Formula  Symmetry  Case  Theory  Remark  Result
C-type Y₂O₃  -  Ca replacing Y adjacent to Hf replacing Y, S = 1/2 center of charge -1 and roughly C1 symmetry, on one Y site coordinated by 6 O at 2.28 Å on average and another by 6 O at 2.28 Å on average  DD-PBE0 on HSE06 geometries  -  net spin on all the Ca atoms 0.00 electrons; net spin on all the Hf atoms 0.00 electrons; net spin on all the O atoms 0.39 electrons; net spin on all the Y atoms 0.60 electrons
encounter complex in the gas-phase protolytic reaction of MoO₂(OH)Br with H₂O yielding MoO₂(OH)₂ and HBr  -  in the singlet electronic state  ωB97X-D3(BJ)  -  H-Br distance (bond that the reaction forms) 2.86 Å; H-Br Mayer bond order (bond that the reaction forms) 0.00
4H-SiC  P63mc  N on C's site next to a vacancy of Si, on the hexagonal site of C and the quasi-cubic site of Si, net spin 2 μB at charge -1 and 1 μB at charge -2  r2SCAN + one-dimensional multiphonon theory with HSE06 coupling  from an extrapolated curve; such values missed their lab check badly, and real capture can be far faster  direct multiphonon capture cross-section at 300 K (electron capture at charge -1) 5.5e-20 cm²
Hf  P6₃/mmc, hexagonal  Cd diffusing by the vacancy mechanism, substitutional on the Hf site, paired with V_Hf  PBEsol on r2SCAN geometries  not checked against measurements  migration barrier (within the (001) plane) 0.96 eV; upper bound on the migration barrier (in all three dimensions) 1.00 eV; top of the highest hop in which the guest moves (above the lowest guest-vacancy pair) 0.96 eV; solute-vacancy binding energy (positive if they attract) 0.08 eV
the reaction SiH2Cl2* → SiH2Cl* + Cl* on Ni-terminated δ-Ni2Si(100) (axes b < a < c) precovered with 22.9 Ni per nm²  -  1.05 nm² cell  harmonic transition-state theory on RPBE//rev-vdW-DF2  an adsorbed state may be short-lived; it may split as it lands; the path may rise further; only an estimate, as no saddle converged; further bonds break past the saddle  log10 of the forward rate constant in s⁻¹ (200 °C) 11.5; log10 of the forward rate constant in s⁻¹ (300 °C) 11.7; log10 of the forward rate constant in s⁻¹ (400 °C) 11.8
reaction Ti(N(CH3)2)2Cl2* → Ti(N(CH3)2)Cl2* + N(CH3)2* on Si-terminated C54-TiSi2(111) precovered with 17.6 Ti per nm²  -  cell cross-section 1.36 nm^2  rev-vdW-DF2  this method missed its lab check on clean surfaces' barriers; the program warned about an electronic state; an adsorbed state may be short-lived; it may split as it lands  activation barrier from the adsorbed reactant 0.23 eV
NbB₂  P6/mmm, hexagonal  Cl in an interstitial position, most favorable position, Cl 1-fold coordinated by B, with respect to Cl in gaseous Cl₂  r²SCAN  not checked against measurements; the real crystal is probably full of vacancies, unlike this ideal one; the small cell strains the interstitial, raising its energy  solution energy (without zero-point energy) 11.28 eV; solution energy (with zero-point energy) 11.35 eV
Al₅Mo  R3̄c, rhombohedral  O in an interstitial position adjacent to a Mo monovacancy  LAK + defect scattering theory  not checked against measurements  residual resistivity in the dilute limit (averaged over directions) 107 μΩ cm per at.%
breaking of the Ge–F bond in Ge(OH)₃-F by HF plus H₃O⁺ in water  -  associative reaction path, 1 M etchant as a preformed complex, 3 added explicit waters  LC-ωPBE-D3(BJ)/SMD//B3LYP-D4  this method missed its lab check; the change with temperature is unreliable  log10 of the Eyring rate per bond in s⁻¹ (80 °C, 1 mol/L of preassociated etchant) 5.2
vacancy on the Ge site near the interface of SiO₂ and relaxed Si₀.₂₅Ge₀.₇₅ (001)  -  4.7 angstroms inside the Si₀.₂₅Ge₀.₇₅ from interface 2, at a site with 3 Ge and 1 Si bonds  HSE06  one site in one model; includes a wider rearrangement of the stack; not converged with the cell's size; a broken-symmetry spin state; this method missed its lab check  transition level above valence band of Si0.25Ge0.75 (-1/-2) 0.59 eV; transition level below conduction band of Si0.25Ge0.75 (-1/-2) 0.24 eV; transition level above valence band of amorphous SiO2 (-1/-2) 4.97 eV; transition level below conduction band of amorphous SiO2 (-1/-2) 2.50 eV
reactant complex of the gas-phase abstraction Mo((CH3)3CN)2Cl2 + H → Mo(CH3C(CH2)(CH3)N)((CH3)3CN)Cl2 + H2  -  calculated as a doublet  r2SCAN-D4//ωB97X-D3(BJ)  not checked against measurements  enthalpy at 298 K relative to the separated reactants -4.9 kJ/mol
bare Ru(0001)  -  reaction SiMe3(NMe2) → SiMe3* + NMe2* (dissociative adsorption), 1.01 nm² cell  r2SCAN+rVV10  not checked against measurements  reaction energy (from the separated reactants to the product, at the best site found) -2.16 eV
2H-AlN  -  B replacing Al adjacent to Li replacing Al, charge -1, spin 1/2, about C1 symmetry, nucleus: N with 1 B at 1.67 Å and 3 Al at 1.93 to 1.94 Å, 2.5 Å from the atom with the most spin  HSE06  -  principal ¹⁴N hyperfine value (smallest in size) 10.2 MHz; principal ¹⁴N hyperfine value (middle in size) 10.2 MHz; principal ¹⁴N hyperfine value (largest in size) 24.5 MHz; core-polarization part of the isotropic ¹⁴N hyperfine coupling -4.47 MHz
a-InGaZnO (In:Ga:Zn = 5:1:6)  -  O atom (neighbours Ga at 1.82 Å (which has 4 O), Zn at 1.97 Å (4 O), Zn at 2.02 Å (5 O), Zn at 2.03 Å (5 O)), defect-free, quenched sample 7, rearranged to a lower-energy structure, broadened by 1 eV, energy axis aligned to the experimental ZnO peak  LAK with a full core hole on r2SCAN geometries  not checked against measurements; a learned potential made the glass  peak cross-section of the O K-edge absorption (the only peak) 1.42 Mb
reaction Rh(CH2CHCHCH2)(Cp)* → Rh(cyclo[CCHCHCHCH])(CH2CHCHCH2)* + H* on Rh(111) precovered with 5.7 NH per nm²  -  cell cross-section 1.57 nm^2  harmonic transition-state theory on RPBE//rev-vdW-DF2  an adsorbate's ring lies on the surface, and has nearly left its metal; an adsorbed state may be short-lived; may be too fast, as any rise to the separated fragments isn't counted; the reactant is unbound in this method, so this means little  log10 of the forward rate constant in s⁻¹ (200 °C) 8.1; log10 of the forward rate constant in s⁻¹ (300 °C) 8.9; log10 of the forward rate constant in s⁻¹ (400 °C) 9.6
Ga-doped antipolar orthorhombic Pbca ZrO₂ with 6.25% Ga on the cation sites and 1.56% charge-compensating O vacancies on the O sites  -  Zr₃₀Ga₂O₆₃ SQS supercell, one configuration, matched to the polar phase's (111) plane at -3% biaxial strain, own lowest-energy orientation  r²SCAN  not checked against measurements  calculated band gap (counting any defect levels) 3.8 eV
the gas-phase ligand exchange Mo(CH3)F5 + Al(CH3)3 → Mo(CH3)2F4 + Al(CH3)2F  -  -  PBE0-D3(BJ)//ωB97X-D3(BJ)  not checked against measurements  reaction enthalpy at 298 K -103.9 kJ/mol
a-InGaZnO (In:Ga:Zn = 1:3:2)  -  Ga atom (neighbours O at 1.80, 1.81, 1.85 and 1.91 Å; nearest metal Ga at 2.85 Å; 2.44 Å from the defect) at interstitial H (charge +1; as a hydroxyl; nearest metals Ga at 2.4 Å, Ga at 2.5 Å, Ga at 2.5 Å, Zn at 2.6 Å and In at 3.1 Å)  HSE06 ΔSCF on r2SCAN geometries  not checked against measurements; a learned potential made the glass; without the cell's charged background, about 0.2 eV higher per unit of positive charge  core-level Ga 2p binding-energy shift (relative to its element's mean in the defect-free film) 0.35 eV
zinc blende CdTe  F4̄3m, cubic  Ti in an interstitial position  DD-RSH-CAM  -  distance from the Ti atom to its nearest neighbour, Te (charge +3) 2.72 Å; distance from the Ti atom to its nearest neighbour, Te (charge +2) 3.09 Å; distance from the Ti atom to its nearest neighbour, Cd (charge +1) 3.01 Å
the aqueous cleavage of the W-O bond of WO2(OH)-OWO2OH (a cluster model of WO3) by OH⁻  -  2 further explicit waters, etchant at 1 mol/L, hydrolysis  r2SCAN-D4/SMD//B3LYP-D4  this method missed its lab check; the change with temperature is unreliable; rough, as its top isn't a saddle; the metal has fewer neighbors than in many solids, so may react far more easily than its film; the metal may hold too few waters; ωB97M-V's barriers on metals are below measured ones; forms with a further bridge, which can be much lower, were left out  log10 of the Eyring rate per bond in s⁻¹ (80 °C, 1 mol/L of etchant) 8.9
MgO  Fm-3m  Li on Mg's site next to interstitial H, charge 0, Cs symmetry, local vibrational mode: the 2nd highest of 2, a bend or wag of H across its bond to O  HSE06 at r2SCAN's lattice  -  harmonic wavenumber 1226 cm-1
interstitial O at the coincidence interface of Si-terminated CoSi2(111) with β-Si3N4(0001)  -  1 solute per 0.49 nm², 4:1 surface unit cell match, twist angle 0°, Si₃N₄ strain -1.2% and -1.2%  r²SCAN  not checked against measurements; an idealized interface, with no sites tried inside the Si3N4; depends on the coverage, as the cell is narrow; the fracture surfaces are metastable; includes a transfer of charge that parted faces wouldn't have  free-surface segregation energy from an interstitial site in bulk CoSi2 (negative if bound) (solute on the Si3N4 fracture surface) -0.05 eV
tetragonal SrTiO3  I4/mcm  Rh on Ti's site, net spin 3 μB at charge +2 and 2 μB at charge +1  HSE06  depends on the cell's size; may include a distortion of the host itself; such values missed their lab check  emission width at 0 K (electron capture at charge +2) 0.51 eV
P42/nmc tetragonal Hf₀.₅Zr₀.₅O₂:(Sc,H), Sc on 3.12% of cation sites, H on 1.56% of anion sites  -  zero external stress, random alloy modelled by one Zr₁₆Hf₁₅ScO₆₃H SQS  r²SCAN  not checked against measurements  mean optical permittivity 4.92
low-density a-InGaZnO₄ (ρ = 5.53 g/cm³)  -  In atom (with a share of the trapped electrons; neighbours O at 2.12, 2.14, 2.15 and 2.22 Å; nearest metal In at 2.81 Å; 2.49 Å from the defect) at an O vacancy holding one H (charge -1; as H on metal; the missing O was bonded to 3 In and 1 Zn; nearest metals Zn at 2.1 Å, In at 2.3 Å, In at 2.5 Å, In at 2.5 Å and In at 2.8 Å)  HSE06 on r2SCAN geometries  such values missed their lab check, which had only other elements; a learned potential made the glass; it may ionize in a larger cell; metals trap two of the electrons, and in HSE06 such forms are almost never as stable as charge +1  quadrupole coupling C_Q of ¹¹⁵In 302 MHz; field-gradient asymmetry η 0.55
polar orthorhombic (Pca21) HfO2 with In on 6.25% of the cation sites and compensating vacancies on 1.56% of the O sites  -  clamped to the polar phase's (001) plane at 0% biaxial strain, in its own lowest orientation, one quasi-random Hf30In2O63 cell  GGA-PBEsol  not checked against measurements  energy relative to the polar Pca21 film 0.0 meV per formula unit
short-circuited Ru(0001)/wurtzite AlN(0001)/Ru(0001) capacitor  -  8 cation planes thick, hcp Ru strained to fit the film, abrupt single-domain model, with 1 N added for each outermost cation at its top interface, at the top electrode  r2SCAN+rVV10  this method missed its lab check; includes any change in the interface's bonding  change in the electron barrier on polarization switching (pointing away from the electrode minus toward it) 0.10 eV; effective screening length 0.003 Å
gaseous WOCl4(AsH3)  -  name: (arsine)tetrachlorooxotungsten  binary-encounter-Bethe (BEB) theory on G0W0 levels//ωB97X-D3(BJ)  not checked against measurements  total electron-impact ionization cross section at 100 eV 23.8 Å²; total electron-impact ionization cross section at 200 eV 18.5 Å²; total electron-impact ionization cross section at 500 eV 10.7 Å²; total electron-impact ionization cross section at 1000 eV 6.41 Å²
zincite (ZnO)  -  Cr replacing Zn, charge state +1, 3 unpaired electrons, free-carrier scattering neglected, defect concentration 1 × 10²⁰ cm⁻³  HSE06 (partly with r2SCAN force constants) + T-matrix and Boltzmann transport  the same calculation in r2SCAN missed its lab check on dopants that give free carriers; the defect's scattering is probably a little low; leaves out scattering by the defect's spin or reorientation  mean phonon-defect scattering rate (1.5 THz) 8.8 ns⁻¹; mean phonon-defect scattering rate (2 THz) 30 ns⁻¹; mean phonon-defect scattering rate (3 THz) 29 ns⁻¹; mean phonon-defect scattering rate (4 THz) 19 ns⁻¹
C  Fd-3m  Si on C's site next to a vacancy of C, net spin 1 μB at charge +1 and 2 μB at charge 0  r²SCAN  one charge would lose its carrier to a band; this method missed its lab check  transition level above valence band (+1/0) -0.02 eV; transition level below conduction band (+1/0) 4.38 eV
gas-phase protolysis TiCp(OH)Cl2 + H2O → TiCp(OH)2Cl + HCl  -  -  ωB97M-V//ωB97X-D3(BJ)  -  Eckart tunneling factor at the highest transition state (100 °C) 1; Eckart tunneling factor at the highest transition state (200 °C) 1; Eckart tunneling factor at the highest transition state (300 °C) 1; Eckart tunneling factor at the highest transition state (400 °C) 1
a single Mg adatom at a B step (with a triangular microfacet) of Cu(111)  -  -  GGA-PBEsol  the same calculation in r2SCAN+rVV10 missed its lab check on barriers  hopping barrier on the upper terrace 0.023 eV; hopping barrier along the step's foot 0.177 eV; barrier for descending the step by a hop, from its upper edge 0.438 eV; Ehrlich-Schwoebel barrier by a hop (descent saddle less terrace saddle) 0.435 eV; barrier for descending the step by exchange, from its upper edge 0.310 eV; Ehrlich-Schwoebel barrier by exchange (descent saddle less terrace saddle) 0.308 eV